Task: estimate the DFT (r2SCAN) result for the Fe1 Pt4(110) surface (I4/m, tetragonal) (13.0-Å-thick slab).
Answer: net moment 1.0 μB/atom

Task: estimate the optB88-vdW result for the Fe4 Pd5(110) surface (I4/mmm, tetragonal) (11.3-Å-thick slab).
Answer: net moment 1.5 μB/atom

Task: estimate the HSEsol result for Pt4 Ta3 V1 (Fmm2, orthorhombic).
Answer: net moment 0.1 μB/atom

Q: What does DFT-PBEsol give for the (11-20) surface of GdPtP (P-6m2) (4.1 Å film)?
A: The net moment is 2.3 μB/atom.

Q: What does DFT (r2SCAN) give for the Co2 Fe7(10$\bar{1}$0) surface (P$\bar{3}$m1, trigonal) (13.7-Å-thick slab)?
A: The net moment is 2.5 μB/atom.

Task: estimate the DFT (r2SCAN) result for the Co1 Fe2 Mn1 Ni2(110) surface (P4mm, tetragonal) (6.9-Å-thick slab).
Answer: net moment 2.1 μB/atom

Q: What does DFT-PBEsol give for Co2NiCu3 (P3m1)?
A: The net moment is 0.6 μB/atom.

Q: What does HISS give for the Br6 Cs2 Mn1 Sr1(10$\bar{1}$0) surface (P$\bar{3}$m1, trigonal) (20.0-Å-thick slab)?
A: The net moment is 0.5 μB/atom.

Q: What does optB86b-vdW+SOC give for Co2AgCu (I4/mmm)?
A: The net moment is 0.9 μB/atom.

Q: What does DFT-PBEsol give for the Mn1 Ru1 Ta2(110) surface (P4/mmm, tetragonal) (6.5-Å-thick slab)?
A: The net moment is 0.0 μB/atom.

Task: estimate the HSE12s result for KRhF6 (R-3).
Answer: net moment 0.2 μB/atom

Task: estimate the DFT-PBEsol result for the Fe4 Pd4 Rh1(110) surface (I4/mmm, tetragonal) (11.2-Å-thick slab).
Answer: net moment 1.6 μB/atom

Q: What does DFT (r2SCAN) give for Ba2 Ca2 Co1 Mn1 N4 (Cm, monoclinic)?
A: The net moment is 0.4 μB/atom.

Task: estimate the DFT-PBEsol result for Rh1 Ru2 Sn3 U3 (P$\bar{6}$, hexagonal).
Answer: net moment 0.5 μB/atom

Q: What does DFT (r2SCAN) give for the Cr1 Pd8(100) surface (I4/mmm, tetragonal) (8.2-Å-thick slab) (remark: not the ground state)?
A: The net moment is 0.2 μB/atom.

Task: estimate the DFT (r2SCAN) result for an ultrathin sheet of Mo1 S10 Sn4 (C2/m, monoclinic) (1 monolayer).
Answer: net moment 0.1 μB/atom

Task: estimate the SOGGA result for the Mg1 Ni3(0001) surface (P6$_3$/mmc, hexagonal) (4.1-Å-thick slab) (remark: doubtful).
Answer: net moment 0.4 μB/atom

Task: estimate the r²SCAN+rVV10 result for the Cl6 Cs2 Fe1 Li1(110) surface (Fm$\bar{3}$m, cubic) (10.6-Å-thick slab) (remark: not the ground state).
Answer: net moment 0.5 μB/atom

Q: What does DFT-PBEsol give for the C2 N2 Ti5 V3(010) surface (Cm, monoclinic) (10.2-Å-thick slab)?
A: The net moment is 0.1 μB/atom.

Q: What does hybrid DFT (HSE06) give for La2Fe4AsPN2 (Amm2)?
A: The net moment is 1.4 μB/atom.

Task: estimate the r²SCAN+rVV10 result for the As2 Ba1 Mn1 O8(100) surface (C2/m, monoclinic) (4.0-Å-thick slab) (remark: not the ground state).
Answer: net moment 0.1 μB/atom

Task: estimate the DFT (LDA) result for a (100) film of FeSb2O6 (about 9 Å thick, with Se for the outermost O).
Answer: net moment 0.4 μB/atom

Task: estimate the hybrid DFT (HSE06) result for the (11-20) surface of FrCrSe2 (R-3m) (7.7 Å film).
Answer: net moment 0.8 μB/atom

Task: estimate the DFT-PBEsol result for the Fe1 Ge1 Nb1(010) surface (Pnma, orthorhombic) (9.5-Å-thick slab).
Answer: net moment 0.3 μB/atom